DFT results

Task: estimate the r2SCAN on HSE06 geometries result for a N atom occupying an O lattice site neighboring an Y atom occupying a Zr lattice site in baddeleyite (zirconium(IV) oxide) (charge +1, spin 1/2, on the O site with 3 Zr at a mean 2.09 Å, about C1 symmetry, nucleus: O with 3 Zr at 2.08 to 2.17 Å, 2.63 Å from the atom with the most spin) (remark: in a test radical the isotropic part was over 25% off the all-electron value).
Answer: Fermi contact hyperfine coupling a_iso of ¹⁷O -7.17 MHz and ¹⁷O dipolar hyperfine coupling T (A∥ = a_iso + 2T) -5.38 MHz

Q: What does HSE06 on r2SCAN geometries give for an O atom (bonded to 2 In, 1 Ga and 1 Zn; 2.72 Å from the defect) at interstitial H (charge -1; as H on metal; nearest metals In at 1.8 Å, In at 1.9 Å, Ga at 2.9 Å, Ga at 3.0 Å and Ga at 3.1 Å) in amorphous In-Ga-Zn-O (In:Ga:Zn = 3:2:1) (remark: such values missed their lab check; a learned potential made the glass; usually not the lowest form at this charge; includes a lasting rearrangement of the glass)?
A: The C_Q(¹⁷O) is -2.66 MHz.